| Formula | Space group | Case | Method | Remark | Result |
|---|---|---|---|---|---|
| B substituting for Zr in amorphous Ru50Zr50 | - | mean of the per-site values | r²SCAN | a learned potential made the glass | Bader charge of B -0.43 e; Bader region volume of the B atom 10.0 Å³; magnetic moment on B 0 μ_B; distance between B and the closest atom 2.07 Å |
| β-Ga2O3 | C2/m | S on O's site next to a vacancy of Ga, in its lowest form at each charge | HSE06 | not checked against measurements | ΔEf (q = -3, EF = E_VBM) at a hydrostatic volume change ΔV/V0 = -1.5% 129 meV; ΔEf (q = -3, EF = E_VBM) at a hydrostatic volume change ΔV/V0 = +1.5% -144 meV; formation energy at -2% (001) biaxial strain relative to the unstrained crystal, charge state -3, Fermi level at the valence band maximum -189 meV; formation energy at +2% (001) biaxial strain relative to the unstrained crystal, charge state -3, Fermi level at the valence band maximum -263 meV; ΔEf (q = -3, EF = E_VBM) at -1% strain under uniaxial stress along [100] 52 meV; ΔEf (q = -3, EF = E_VBM) at +1% strain under uniaxial stress along [100] -67 meV |
| Si2N2O in non-crystalline form | - | reaction Si-N + H2S → Si-SH + H-N of one molecule with one Si-N bond, at the TS of a bond of 1.73 Å taken as typical, attacked Si having 1 O and 3 N neighbours, leaving N having 3 Si neighbours at 108° and 111° from the bond | r2SCAN+rVV10 | a learned potential made the glass; the attacked bond doesn't fully break | imaginary vibrational frequency with the remaining glass atoms frozen 1335 cm-1; leaving-group distance d(Si–N_lg) at the attacked Si 1.85 Å; Si(attacked)–S(molecule) distance 2.26 Å; interatomic distance between the reacting molecule's S and the migrating H 1.80 Å; N···H distance (leaving atom to transferred atom) 1.34 Å |
| (111) surface of TiN with a full NH overlayer where the next nitrogen layer would lie | - | Al atom (in C4H10AlO; bonded to O and C, and to 2 N of the surface) of the adsorbed product of the step N-H* + AlMe2(OiPr) → N-AlMe(OiPr)* + CH4, adsorbed at an areal density of 1.08/nm² | r2SCAN on r2SCAN+rVV10 geometries | an idealized termination; the product may have lower forms | net Bader charge of the aluminum atom in the ground state 2.39 e |
| Ge vacancy near the interface of pseudomorphic Si on Si0.75Ge0.25(001) | - | 2.1 Å from interface 1 on the Si0.75Ge0.25 side, site with 4 Si neighbors | HSE06 | one site in one model | total spin moment in charge state +2 0.00 μ_B; closest Si–Si distance across the vacancy at charge +2 3.91 Å |
| wurtzite AlN co-doped with Ca (16.7% of cation sites) and Hf (16.7% of cation sites) | - | (0001) film under -3% biaxial strain, one quasirandom Al32Ca8Hf8N48 supercell, lowest of the unconstrained polarization-reversal paths found, 48 f.u. reversed | PBEsol | not checked against measurements | transition-state energy for polarization switching, relative to the initial polar state 60.0 meV per formula unit |
| reaction Al(N(CH3)2)2(acac)* → Al(N(CH3)2)(acac)* + N(CH3)2* on Al-terminated Ni2Al3(10-11) | - | acac: acetylacetonate | harmonic transition-state theory on RPBE//rev-vdW-DF2 | - | log10 of the forward rate constant in s⁻¹ at 200 °C 9.6; log10 of the forward rate constant in s⁻¹ at 300 °C 10.3; log10 of the forward rate constant in s⁻¹ at 400 °C 10.8; common logarithm of the rate constant of the back reaction in s⁻¹ per site, at 300 °C and unit coverages 7.3; log10 of the reaction probability per incident gas molecule at 300 °C -1.3 |
| In-Ga-Zn oxide (amorphous, 1:1:4 metal atomic ratio) | - | O atom (bonded to 1 In, 1 Ga and 1 Zn; 3.74 Å from the defect) at interstitial H (charge -1; as H on metal; nearest metals Zn at 1.7 Å, In at 2.0 Å, Zn at 2.8 Å, In at 3.3 Å and Zn at 3.4 Å) | r²SCAN | not checked against measurements; a learned potential made the glass; usually not the lowest form at this charge; without the cell's charged background, about 0.2 eV higher per unit of positive charge; with the core hole its sign may differ | initial-state O 1s binding energy relative to the average for oxygen in the defect-free film -0.47 eV; defect-induced initial-state shift in the O 1s binding energy of the same atom -0.01 eV |
| SiC (polytype 3C, space group F-43m, dopant Tl, C-site dopant occupancy 6.25%, concentration 3.0×10²¹ cm⁻³) | - | neutral dopants in a periodic supercell, undoped r2SCAN lattice parameters, without SOC | HSE06 on r2SCAN geometries | not checked against measurements; the valence band edge is ill-defined | valence band edge shift due to doping (lowest split component) -0.571 eV; spectral weight w of the lowest-lying state split from the VB edge 69 %; doping-induced shift of the second-lowest sublevel of the split valence band edge 2.287 eV; Bloch spectral weight of the second level of the split VBM in order of increasing energy 22 % |
| clean Ru(0001) | - | band of the C-H stretch of CH3 bonded to Ru and Si (the lower in wavenumber of 2 such; 2 modes per cell) at the reacting site before the step SiMe3* → SiMe2* + Me* (earlier: SiMe3(NMe2) dissociates at its bond to NMe2), simulation cell of 1.0 nm² | PBEsol | not checked against measurements | IR intensity per cell from the dynamic dipole normal to the surface 0.4 km/mol |
| boron nitride | F-43m, #216 | beryllium at the boron position neighboring beryllium at the boron position, charge -1, spin 1/2, about C2v symmetry, nucleus: N with 4 B at 1.56 to 1.58 Å, 5.11 Å from the atom with the most spin, mean of 2 alike | DD-PBE0 on HSE06 geometries | - | isotropic ¹⁴N hfcc 1.65 MHz; dipolar hyperfine coupling T of ¹⁴N (A∥ = A_iso + 2T) 1.15 MHz; ¹⁴N nuclear quadrupole coupling constant 0.06 MHz; net spin within the atom's Voronoi cell 0.017 electrons |
| niobium trialuminide | I4/mmm, #139 | germanium diffusion via vacancies, substitutional on the Al site, paired with V_Al | PBEsol on r2SCAN geometries | not checked against measurements | solute–vacancy binding energy (positive = attractive) 0.36 eV |